Calculated properties

## amorphous indium gallium zinc oxide with an atomic ratio of In:Ga:Zn = 3:1:1, O atom (bonded to 3 In and 1 Ga at 1.87 to 2.35 Å), defect-free quenched configuration #7
LAK on r2SCAN geometries results
remark: such values missed their lab check; a learned potential made the glass
quadrupole coupling C_Q of ¹⁷O: 3.14 MHz

## Si4O5N2/Si(001), O atom (bonded to 2 Si at 1.62 to 1.63 Å with an angle of 122°; 5.1 Å from the defect's centre; 4.5 Å into the amorphous Si4O5N2 from the other interface) at an O vacancy with added 2 F (charge 0; 1.5 Å into the amorphous Si4O5N2 from the interface) in a stack
PBEsol ΔSCF on HSE06 geometries results
remark: atoms' shifts narrowly missed their lab check; one small model of the interface
core-level O 1s binding-energy shift (relative to the mean line inside the amorphous Si4O5N2 without the defect): -0.26 eV
initial-state part of the O 1s shift (relative to the mean line inside the amorphous Si4O5N2 without the defect): -0.30 eV
final-state (screening) part of the O 1s shift (relative to the mean line inside the amorphous Si4O5N2 without the defect): 0.04 eV

## HfZrO4 [No. 7], Rh-for-Hf substitution (Rh_Hf), net magnetization 1 μB (q = -4), 0 μB (q = -5), metastable geometry for q = -5
r2SCAN results
remark: it has rearranged away from the named sites; one charge is never the lowest (negative U); such barriers missed their lab check, and real ones can be far lower
classical capture barrier from the configuration-coordinate curves (electron capture at charge -4): 0.15 eV
Marcus capture barrier (electron capture at charge -4): 0.15 eV

## thermal ALD of Ni onto the Ni(111) surface, Ni(CH2CHCH2)Cp pulse, then CH3CH2I pulse, then H2 pulse, doses: 10 Pa for 2 s then 100 Pa for 10 s then 100 Pa for 10 s, with 5 s purges
a mean-field microkinetic model on rev-vdW-DF2 (worse than guessing on published processes) results
remark: this model missed its lab check; the model has no sink for the precursor's carbon, so any that stays limits growth; self-limited growth, with solid C favoured
net Ni growth per cycle (200 °C): 0.18 atoms/nm²

## ZnO(10-10) (wurtzite, clean surface), O atom (in C5HF6O2; bonded to C, and to Zn of the surface; one of 2 alike) of reacted hexafluoroacetylacetone (enol) (split into C5HF6O2 (on Zn) and H (on O)), θ = 0.75 nm⁻²
r2SCAN ΔSCF on r2SCAN+rVV10 geometries results
remark: its lab check passed, but had no case like this; other products may be lower
core-level O 1s binding energy (from the vacuum level of the adsorbate-free surface, calibrated to one measured line): 537.30 eV
core-level O 1s binding-energy shift (relative to the substrate's own line): 1.83 eV
initial-state part of the O 1s shift (relative to the substrate's own line): 0.97 eV
final-state (screening) part of the O 1s shift (relative to the substrate's own line): 0.86 eV

## AlH(CH3)2* dissociation to Al(CH3)2* + H* on the (110) face of Al-terminated Al3Ti carrying 3.6 N(CH3)2 per nm², lateral cell area: 1.4 nm²
optB88-vdW//rev-vdW-DF2 results
remark: the same calculation in rev-vdW-DF2 missed its lab check on clean surfaces' barriers; the layer rearranges into a higher form than its reference, and a lower one may exist; an adsorbed state may be short-lived; it may split as it lands; only an estimate, as no saddle converged
activation barrier from the adsorbed reactant: 0.07 eV

## TiSi2 [No. 63], bound Cl–vacancy pair, with the vacancy on the Ti site,, Cl neighboring 8 Si, incl. Ti vacancy formation, μ_Cl from Cl2(g), μ_Ti from pure Ti
r2SCAN+rVV10 on rescaled r2SCAN geometries results
remark: not checked against measurements
solution energy (without zero-point energy): 5.89 eV
solution energy (with zero-point energy from r2SCAN): 5.91 eV

## one Cl atom on free-standing graphene with a divacancy whose 4 rim atoms are replaced by N and O in turn
r2SCAN+rVV10 results
remark: r2SCAN+rVV10 missed the one such barrier measured; bonds of the sheet break open; the atom probably desorbs more easily than it passes
barrier to pass through the sheet from where it lands: 2.79 eV

## a free-standing (-111) film of 6 cation layers cut from monoclinic (P21/c) Hf0.5Zr0.5O2, Hf and Zr in alternate planes, 2×1 cell, bare, doped with 2 Y for Hf and 1 O vacancy per 88 Å² cell, dopants in the second cation layer
PBEsol on r2SCAN+rVV10 geometries results
remark: not checked against measurements; includes a move of the O vacancy to the surface
solution energy (taking up bixbyite Y2O3 and giving off monoclinic HfO2): 0.425 eV per Y
change on doping in the vacuum-level step (face near the dopants minus far face): -0.29 eV

## 4H-SiC(0001) with an overlayer of Al2O3, O atom (bonded to 4 Al at 1.78 to 2.13 Å; 3.4 Å from the defect's centre; 5.1 Å into the amorphous Al2O3 from the interface at the C face (000-1) of 4H-SiC) at an O vacancy (charge +2; 5.3 Å into the amorphous Al2O3 from the interface at the C face (000-1) of 4H-SiC) in a stack
HSE06 ΔSCF results
remark: atoms' shifts narrowly missed their lab check; one small model of the interface; includes a wider rearrangement of the stack
core-level O 1s binding-energy shift (relative to the mean line inside the amorphous Al2O3 without the defect): 0.67 eV

## Ce:HfO2 in the antipolar Pbca phase, 12.5 cation% Ce, coherent with the (111) plane of the polar phase at -2% biaxial strain, in its own most stable orientation, one SQS supercell (Hf28Ce4O64)
r2SCAN results
remark: not checked against measurements
shortest edge of the pseudocubic cell: 5.040 Å
middle edge of the pseudocubic cell: 5.093 Å
longest edge of the pseudocubic cell: 5.232 Å

## single Si adatom on the Nb(100) surface
transition-state theory on PBEsol with r2SCAN+rVV10's prefactor results
remark: the same calculation in r2SCAN+rVV10 missed its lab check on barriers; the prefactor is assumed, and may be tenfold off
rate per path of exchange with a surface atom (25 °C): 2.7e-19 s⁻¹
rate per path of exchange with a surface atom (100 °C): 5.8e-13 s⁻¹
rate per path of exchange with a surface atom (250 °C): 9.4e-06 s⁻¹
rate per path of exchange with a surface atom (400 °C): 0.093 s⁻¹

## aqueous hydrolysis of the Si-O bond of the silicon cluster model SiH2(SiH3)-OH, 3 additional explicit water molecules, pure water, associative mechanism
r2SCAN-D4/SMD//B3LYP-D4 results
remark: this method missed its lab check; the change with temperature is unreliable
log10 of the Eyring rate per bond in s⁻¹ (80 °C, in pure water): -0.6
log10 of the Eyring rate per bond in s⁻¹ (160 °C, in pure water): 0.3

## Ga-Zn-O in the amorphous phase (Ga:Zn at. ratio 1:5), Zn atom (neighbours O at 1.97, 1.98 and 2.00 Å; H at 1.68 Å; nearest metal Ga at 3.12 Å; 1.68 Å from the defect) at an O vacancy holding one H (charge +1; as H on metal; the missing O was bonded to 1 Ga and 3 Zn; nearest metals Zn at 1.7 Å, Zn at 2.1 Å, Zn at 2.2 Å, Ga at 3.0 Å and Zn at 3.4 Å)
HSE06 ΔSCF on r2SCAN geometries results
remark: not checked against measurements; a learned potential made the glass; without the cell's charged background, about 0.2 eV higher per unit of positive charge
core-level Zn 2p binding-energy shift (relative to its element's mean in the defect-free film): 0.26 eV

## gas-phase protolysis B(CH3)3 + CH3C(O)OH → B(CH3)2(OC(CH3)(O)) + CH4
ωB97X-D3(BJ) results
B-C distance (reacting bond in the first reactant): 1.58 Å
B-C Mayer bond order (reacting bond in the first reactant): 1.19
Hirshfeld charge on the B in the first reactant: 0.20 e
H-O distance (reacting bond in the second reactant): 0.97 Å
H-O Mayer bond order (reacting bond in the second reactant): 0.95

## zinc-blende ZnSe [F-43m], Nb on Zn's site
r2SCAN with HSE06 band edges results
remark: less sure for a partly filled d or f shell; a charge may not be stable; an unsure finite-size correction; the host's gap may be too narrow
transition level above valence band (+3/+2): 0.14 eV
transition level below conduction band (+3/+2): 2.28 eV

## gas-phase dissociation W(CO)5(PMe3)⁻ → W(CO)5⁻ + PMe3
ωB97M-V//ωB97X-D3(BJ) results
remark: not checked against measurements; more diffuse functions might bind the anion more
dissociation energy at 0 K: 0.20 eV

## clean AlN(10-10) slab, Ta atom (bonded to 5 Cl, and to 2 N of the surface) of intact adsorbed TaCl5, θ = 1.08 nm⁻²
PBEsol ΔSCF on r2SCAN+rVV10 geometries results
remark: its lab check passed, but had no case like this; partly dissociated, with a bond stretched by over 18%; its calibration, in a metal, may not carry over; at best metastable, as a reacted form is lower; less sure, as electrons probably drifted into a level that the hole pulls down; less sure for a transition metal in a compound
core-level Ta 4f7/2 binding energy (from the vacuum level of the adsorbate-free surface, calibrated to one measured line): 30.84 eV

## cubic GaP, Pt-for-Ga substitution (Pt_Ga), charge +1, spin 1, about Cs symmetry, nucleus: P with 1 Pt at 2.34 Å and 3 Ga at 2.38 to 2.39 Å, 2.34 Å from the atom with the most spin
DD-PBE0 on HSE06 geometries results
remark: the ground state is unsure
net spin on the atom (in its Voronoi cell): 0.264 electrons

## a single Ge adatom on Pt(100)
r2SCAN+rVV10 results
distance to the nearest Pt atom (at the easiest hop's saddle): 2.35 Å
height above the clean surface's outermost atom (at the easiest hop's saddle): 1.96 Å
Bader charge (at the easiest hop's saddle): 0.69 e
magnitude of its Hirshfeld spin moment (at the easiest hop's saddle): 0.00 μB

## Al [No. 225], Ag at a substitutional site (Ag_Al)
optB86b-vdW on r2SCAN geometries results
remark: not checked against measurements
solution energy (against bulk Ag): 0.01 eV

## a free-standing (011) film of 8 cation layers cut from polar orthorhombic (Pca21) HfO2, polar axis c, with 1 × (3 O replaced by 2 N) on each face per 37 Å² cell
r2SCAN+rVV10 results
remark: not checked against measurements
spacing between cation layers 1 and 2 (counted from the polarization's positive face): 1.615 Å
spacing between cation layers 3 and 4 (counted from the polarization's positive face): 1.694 Å
spacing between cation layers 4 and 5 (counted from the polarization's positive face): 1.828 Å

## 1T-SnS2 monolayer, free-standing, with one top-side S point vacancy and one Y atom
rev-vdW-DF2 on r2SCAN+rVV10 geometries results
remark: the same calculation in r2SCAN+rVV10 missed its lab check; a lower state that displaces an atom of the sheet isn't counted
binding energy (at its deepest site, against the free atom, positive if bound): 6.71 eV
energy relative to an adatom on the pristine sheet (at its deepest site): -0.69 eV

## the reaction Co(CO)3(NO)* → Co(CO)3* + NO* on Si-terminated CoSi2(111) precovered with 5.4 N per nm², 1.12 nm² cell
r2SCAN+rVV10//rev-vdW-DF2 results
remark: the same calculation in rev-vdW-DF2 missed its lab check on clean surfaces' barriers; the layer has a lower arrangement that the search missed; the barrier may be too high, as the path starts above the reactants' lowest state; the saddle has no imaginary mode on a rigid slab; the surface itself rearranges; the layer rearranges into a higher form than its reference, and a lower one may exist; may include a further rebuilding of the surface; the layer is metastable; the clean surface's value is doubtful; it binds differently on the clean surface
energy of the transition state less that on the clean surface, both relative to the gas: -1.38 eV

## the gas-phase protolysis SnCl2 + (CH3)3CNH2 → Sn((CH3)3CNH)Cl + HCl
ωB97M-V//ωB97X-D3(BJ) results
reaction enthalpy at 298 K: 72.8 kJ/mol
Gibbs energy of reaction at 100 °C and 1 bar: 84.6 kJ/mol
Gibbs energy of reaction at 200 °C and 1 bar: 88.4 kJ/mol
Gibbs energy of reaction at 300 °C and 1 bar: 92.2 kJ/mol
Gibbs energy of reaction at 400 °C and 1 bar: 95.9 kJ/mol

## amorphous In-Ga oxide (In:Ga = 1:1), O atom (bonded to 1 In and 2 Ga; 3.32 Å from the defect) at an O vacancy (charge 0; the missing O was bonded to 1 In and 2 Ga; nearest metals In at 1.5 Å, Ga at 1.8 Å, Ga at 2.5 Å, Ga at 3.0 Å and Ga at 3.6 Å)
r2SCAN results
remark: not checked against measurements; a learned potential made the glass; with the core hole its sign may differ
initial-state O 1s binding-energy shift (relative to its element's mean in the defect-free film): 0.17 eV
initial-state O 1s binding-energy shift (relative to the same atom without the defect): -0.06 eV

## Al2O3 on As-terminated GaAs(001), O atom (bonded to 3 Al at 1.75 to 1.85 Å; 3.1 Å from the defect's centre; 1.9 Å into the amorphous Al2O3 from the interface) at an As dangling bond (backed by two Ga and one As) (charge -1; 0.7 Å into the GaAs from the interface) in a stack
HSE06 results
remark: one small model of the interface
intrinsic-atomic-orbital (IAO) charge of O (ground state): -0.88 e

## N dangling bond (backed by two Si) with added F near the interface of Si3N4 on the polar faces of Al0.25Ga0.75N, 1.8 Å into amorphous Si3N4 from interface 2 (N face, (000-1), of Al0.25Ga0.75N)
r2SCAN results
remark: one site in one model; the site was built around H, so may be tight; a lower structure may be missing; a nearby site is lower; a lower state of another sort isn't counted; not checked against measurements
binding energy (positive if bound) relative to a free F atom (charge 0 before and after): 2.28 eV
binding energy (positive if bound) relative to a free F atom (charge -1 before and after): 0.03 eV

## an O vacancy with added H near the interface of amorphous ZrO2 on amorphous Al2O3, 0.1 Å into the amorphous Al2O3 from interface 1
HISS results
remark: one site in one model; includes a wider rearrangement of the stack; a lower structure may be missing; the passivant doesn't stay bonded at the defect; its depth differs with its charge; not checked against measurements
passivation reaction energy (negative if exothermic) exchanging atoms with H2 molecules (Fermi level at mid-gap of amorphous ZrO2): -1.01 eV

## a single Pt adatom at an A step (with a square microfacet) of Co(0001)
r2SCAN+rVV10 results
remark: this method missed its lab check on metal adatoms
adsorption energy at the step's foot, from the free atom (negative if bound): -6.477 eV

## ScAl7N8 [No. 8], Pd-for-Sc substitution (Pd_Sc), alloy with an ordered atomic arrangement
HSE06 results
highest stable charge: 2 e
lowest stable charge: -3 e

## unpassivated (0001) face of hexagonal La2O3, ordered monolayer of the amine C4H11N (R-NH2 → RNH2*, R = butyl), packing density 2.99 molecules/nm², 2 per supercell
optB88-vdW on rev-vdW-DF2 geometries results
remark: this kind of calculation missed its lab check; such changes were mostly too negative
change in work function on coating (the step in the vacuum level, with no band bending): -1.18 eV